DFT results

| Compound | Symmetry | Case | Functional | Remark | Result | expt. |
|---|---|---|---|---|---|---|
| lithium thorium thallium sulfide (Li2ThTl2S4) | C2/m, #12 | Sb-on-S substitution (SbS) (next to 1 Li), 1 in 16 | r2SCAN meta-GGA | - | unit cell dimension a 15.11 angstrom; b 4.228 angstrom; lattice parameter c 7.456 angstrom; ⟨d_NN⟩ at the dopant site 2.901 angstrom; volumetric strain based on volume per atom 1.726 % | - |
| omega-phase Ti | - | substitutional Rh (RhTi) (11-fold site), 1 in 36 | r2SCAN meta-GGA | - | unit cell dimension a 4.553 angstrom; lattice parameter c 2.828 angstrom; doped-site bond distance d_avg, averaged over the 11 nearest neighbours 2.878 angstrom; volumetric strain based on volume per atom -0.527 % | - |
| Ba2LaRuO6 | R-3 | Li substituting for Ru, 1 in 4 | r2SCAN meta-GGA | not the ground state | unit cell dimension a 6.095 angstrom; lattice parameter c 14.65 angstrom; doped-site bond distance d_avg, averaged over the 6 nearest neighbours 2.119 angstrom; volumetric strain based on volume per atom 0.153 % | - |
| HK2RbTe | P4/mmm, #123 | Se-on-Te substitution (SeTe), 1 in 8 | r2SCAN meta-GGA | doubtful: the cells may differ in a second way, such as a distortion that only some of them made, so their differences needn't come from the stated change | unit cell dimension a 5.390 angstrom; lattice parameter c 5.521 angstrom; volumetric strain based on volume per atom -0.312 % | - |
| AsCl5Fr2 | I4mm, #107 | Br-on-Cl substitution (BrCl) (site 2 of 2), 1 in 20 | HSE06 hybrid DFT | - | unit cell dimension a 7.987 angstrom; lattice parameter c 9.687 angstrom; ⟨d_NN⟩ at the dopant site 2.673 angstrom; volumetric strain based on volume per atom 0.843 % | - |
| cadmium mercury zinc sulfide (Cd3Hg2Zn2S7) | R3m, #160 | P-on-S substitution (PS) (next to 3 Cd and 1 Hg), 3.57% P | r2SCAN meta-GGA | - | unit cell dimension a 4.042 angstrom; lattice parameter c 70.66 angstrom; doped-site bond distance d_avg, averaged over the 4 nearest neighbours 2.466 angstrom; volumetric strain based on volume per atom -0.152 % | - |
| yttrium scandium indium nitride (YSc2InN4) | Cmmm, #65 | Ge-on-In substitution (GeIn), 1 in 6 | r2SCAN meta-GGA | - | unit cell dimension a 6.481 angstrom; b 9.326 angstrom; lattice parameter c 3.275 angstrom; doped-site bond distance d_avg, averaged over the 6 nearest neighbours 2.166 angstrom; volumetric strain based on volume per atom -1.463 % | - |
| molybdenum boride (Mo3B2) | P4/mbm, #127 | Cl-on-B substitution (ClB), 1 in 12 | r2SCAN meta-GGA | - | unit cell dimension a 6.082 angstrom; lattice parameter c 3.181 angstrom; ⟨d_NN⟩ at the dopant site 2.276 angstrom; volumetric strain based on volume per atom 3.135 % | - |
| beta-O4SiSr2 | P2_1/c, #14 | Ru-on-Sr substitution (RuSr) (17-fold site), 1 in 8 | HSE06 hybrid DFT | - | unit cell dimension a 5.644 angstrom; b 7.128 angstrom; lattice parameter c 10.96 angstrom; ⟨d_NN⟩ at the dopant site 2.120 angstrom; volumetric strain based on volume per atom -1.009 % | - |
| Sc-Zr-Ru-Ag compound ScZrRuAg | P4mm, #99 | - | r2SCAN meta-GGA | - | unit cell dimension a 3.211 angstrom; lattice parameter c 7.201 angstrom; D_calc 7.717 g/cm3; mean distance to the closest neighbouring atom 2.827 angstrom; minimum distance between any two atoms 2.767 angstrom | - |
| LaPd2Ge | Pnma | - | r2SCAN meta-GGA | - | unit cell dimension a 7.789 angstrom; b 6.970 angstrom; lattice parameter c 5.858 angstrom | - |
| TiCr2 | Fd-3m | Sb substituting for Ti, 12.5% Sb | r2SCAN meta-GGA | - | unit cell dimension a 6.836 angstrom; doped-site bond distance d_avg, averaged over the 16 nearest neighbours 2.882 angstrom; volumetric strain based on volume per atom 0.582 % | - |
| scheelite CaO4W | - | - | HSE06 hybrid DFT | - | unit cell dimension a 5.272 angstrom; lattice parameter c 11.42 angstrom; D_calc 6.027 g/cm3; mean distance to the closest neighbouring atom 1.899 angstrom; mean Ca–neighbor distance (8 nearest neighbors) 2.473 angstrom | a = 5.24, c = 11.38 Å (scheelite), density 6.062 g/cm³ (scheelite) |
| Mg-Rh compound Mg2Rh | P-62m, #189 | - | r2SCAN meta-GGA | - | unit cell dimension a 7.460 angstrom; lattice parameter c 3.133 angstrom; D_calc 5.000 g/cm3; mean distance to the closest neighbouring atom 2.694 angstrom; minimum distance between any two atoms 2.612 angstrom | - |
| Ba2Ti2O5 | P4/mmm | - | r2SCAN meta-GGA | - | unit cell dimension a 3.972 angstrom; lattice parameter c 8.173 angstrom | - |
| cubic perovskite BaNbO3 | Pm-3m | Sb substituting for Nb, 1 in 8 | r2SCAN meta-GGA | - | unit cell dimension a 4.141 angstrom; doped-site bond distance d_avg, averaged over the 6 nearest neighbours 2.196 angstrom; volumetric strain based on volume per atom 3.060 % | - |
| K2TcF6 | P-3 | - | r2SCAN meta-GGA | - | unit cell dimension a 5.755 angstrom; lattice parameter c 4.556 angstrom | - |
| tungsten titanium molybdenum selenide (W2TiMoSe8) | Pmm2, #25 | P-on-Se substitution (PSe) (next to 1 Ti and 2 W), 1 in 16 | r²SCAN+rVV10 | - | unit cell dimension a 3.334 angstrom; b 12.92 angstrom; lattice parameter c 5.807 angstrom; doped-site bond distance d_avg, averaged over the 3 nearest neighbours 2.399 angstrom; volumetric strain based on volume per atom -0.546 % | - |
| scandium indium gallium nitride (Sc3InGa2N6) | Amm2, #38 | - | r2SCAN meta-GGA | - | unit cell dimension a 4.482 angstrom; b 4.499 angstrom; lattice parameter c 13.12 angstrom | - |
| zinc-blende AlAs | F-43m | Ir substituting for Al, 1 in 27 | r2SCAN meta-GGA | - | unit cell dimension a 5.674 angstrom; doped-site bond distance d_avg, averaged over the 4 nearest neighbours 2.404 angstrom; volumetric strain based on volume per atom -0.215 % | - |
| calcium tantalum platinum germanide (Ca2TaPt3Ge4) | C222, #21 | Al-on-Ge substitution (AlGe) (site 3 of 3), 1 in 12 | r2SCAN meta-GGA | - | unit cell dimension a 5.884 angstrom; b 5.888 angstrom; lattice parameter c 11.04 angstrom; doped-site bond distance d_avg, averaged over the 5 nearest neighbours 2.600 angstrom; volumetric strain based on volume per atom 0.262 % | - |
| Ca-Mg-Ag-Ga compound CaMgAgGa | F-43m, #216 | Cd-on-Ag substitution (CdAg), 1 in 8 | r2SCAN meta-GGA | - | unit cell dimension a 6.986 angstrom; doped-site bond distance d_avg, averaged over the 8 nearest neighbours 3.065 angstrom; volumetric strain based on volume per atom 0.645 % | - |
| chalcopyrite As2CdSi | - | Tl-on-Cd substitution (TlCd), 1 in 8 | r2SCAN meta-GGA | - | unit cell dimension a 5.970 angstrom; lattice parameter c 10.90 angstrom; doped-site bond distance d_avg, averaged over the 4 nearest neighbours 2.765 angstrom; volumetric strain based on volume per atom 1.363 % | - |
| Ti-Zn compound Ti8Zn | I4/mmm, #139 | - | r2SCAN meta-GGA | - | unit cell dimension a 8.725 angstrom; lattice parameter c 3.988 angstrom; D_calc 4.905 g/cm3; mean distance to the closest neighbouring atom 2.857 angstrom; minimum distance between any two atoms 2.853 angstrom | - |
| Ni3Ti-type Pd3Ti | - | Ba-on-Ti substitution (BaTi) (site 2 of 2), 1 in 12 | DFT (PBEsol) | - | unit cell dimension a 5.522 angstrom; lattice parameter c 8.968 angstrom; doped-site bond distance d_avg, averaged over the 12 nearest neighbours 2.891 angstrom; volumetric strain based on volume per atom 2.325 % | - |
| CsGeO6I | P312 | - | HSE06 hybrid DFT | - | unit cell dimension a 5.034 angstrom; lattice parameter c 6.900 angstrom | - |
| HfS2Se2Sn | P-3m1, #164 | Sb-on-Sn substitution (SbSn), 1 in 4 | r²SCAN+D3(BJ) | - | unit cell dimension a 3.710 angstrom; lattice parameter c 12.13 angstrom; doped-site bond distance d_avg, averaged over the 6 nearest neighbours 2.640 angstrom; volumetric strain based on volume per atom 0.670 % | - |
| potassium palladium selenide (K2PdSe2) | C2/m, #12 | I-on-Se substitution (ISe), 1 in 14 | r2SCAN meta-GGA | - | unit cell dimension a 8.387 angstrom; b 9.715 angstrom; lattice parameter c 3.801 angstrom; doped-site bond distance d_avg, averaged over the 2 nearest neighbours 2.718 angstrom; volumetric strain based on volume per atom 1.806 % | - |
| TiMo2Si2C5 | R3m | - | r2SCAN meta-GGA | - | unit cell dimension a 3.170 angstrom; lattice parameter c 40.68 angstrom | - |
| scandium iron rhodium boride (Sc2FeRh5B2) | P4/mbm, #127 | Zr-on-Sc substitution (ZrSc), 1 in 8 | r2SCAN meta-GGA | - | unit cell dimension a 9.247 angstrom; lattice parameter c 3.073 angstrom; doped-site bond distance d_avg, averaged over the 15 nearest neighbours 2.863 angstrom; volumetric strain based on volume per atom 0.373 % | - |
| strontium uranium oxide (SrUO4) | R-3m, #166 | - | HSE06 hybrid DFT | - | unit cell dimension a 3.912 angstrom; lattice parameter c 18.38 angstrom; D_calc 7.968 g/cm3; mean distance to the closest neighbouring atom 2.159 angstrom; minimum distance between any two atoms 1.938 angstrom | a = 3.99, c = 18.37 Å |
| PtSeTe | C2/m, #12 | Sb-on-Se substitution (SbSe) (site 2 of 2), 1 in 12 | r²SCAN+D3(BJ) | - | unit cell dimension a 12.42 angstrom; b 3.913 angstrom; lattice parameter c 12.39 angstrom; doped-site bond distance d_avg, averaged over the 3 nearest neighbours 2.671 angstrom; volumetric strain based on volume per atom 0.083 % | - |